First-principles data

According to PBEsol, Hf4Ru5In (P4/mmm) has a volume of 16 Å³ per atom.

According to MACE-MPA-0 (machine-learned potential), LaHgSbS (R-3m) has a volume of 29 Å³ per atom.

At the PET-OMat-S (machine-learned potential) level, TaNbPt3 (P4mm) shows a shear modulus (Hill average) of 73.01 GPa, a Young's modulus (Hill average) of 197.7 GPa, an elastic constant C11 of 275.4 GPa, an elastic constant C12 of 239.6 GPa, an elastic constant C13 of 155.4 GPa and an elastic constant C33 of 374.3 GPa.

According to HSE06, Ag2MnF6 (C2/m) (remark: doubtful) has a hole mass (harmonic mean over directions) of 5.959 m_e.

According to PBEsol, LiMgPdSn-type MnFeCoGa has a density of states within about 0.2 eV of the Fermi level of 1.031 states/eV per atom, a mean Fermi velocity of 1.036 10⁵ m/s, a spin polarisation near the Fermi level of 90.59 % and a largest spin moment on one atom of 2.427 μB.

At the HISS level, Hf2WNi4Ge4 (Immm) shows a volume of 14 Å³ per atom.

At the OFR2 level, NbPd2Au (R-3m) (constrained to the VPd2Au lattice) shows a density of states within about 0.2 eV of the Fermi level of 0.671 states/eV per atom and a mean Fermi velocity of 5.752 10⁵ m/s.

According to PBEsol, BiSbS3 (C2/m) has a density of 5.929 g/cm³, a mean distance to the nearest neighbour of 2.511 Å, a lattice constant a of 15.94 Å, a lattice constant b of 3.732 Å, a lattice constant c of 8.255 Å and a β of the conventional cell of 103.1 °.

At the OFR2 level, InGa4Sb5 (Imm2) (remark: doubtful: it includes the strain energy of another functional's geometry) shows an energy of formation of -0.2 eV per atom.

At the rigid-ion Morse (force field) level, BaAl2TiO6 (R3) (R3 ordering, 33% unlike pairs) shows a volume of 14 Å³ per atom.

According to TPSS, Be2Si2PAs3 (C2) has an onset of strong absorption (10 per μm) of 2.854 eV, a reflectance at 589 nm of 33.22 %, a refractive index at 589 nm of 3.721, an extinction coefficient at 589 nm of 0.018, a refractive index at 193 nm of 1.520 and an extinction coefficient at 193 nm of 2.852.

At the SevenNet-0 (machine-learned potential) level, BaIn2O4 (P21/m) shows a shear modulus (Hill average) of 36.26 GPa, a Young's modulus (Hill average) of 96.70 GPa, a Poisson's ratio (Hill average) of 0.333, a longitudinal speed of sound in a polycrystal of 4.818 km/s, a transverse speed of sound in a polycrystal of 2.409 km/s and an elastic Debye temperature of 317.0 K.